{"formula": "Ca2TiSnO6", "sg": "P4/mmm, no. 123", "xc": "BLYP", "volume [Å³/atom]": 13.1}
{"formula": "InGa2As3", "sg": "P3m1, no. 156", "xc": "DFT (PBE)", "volume [Å³/atom]": 25.8}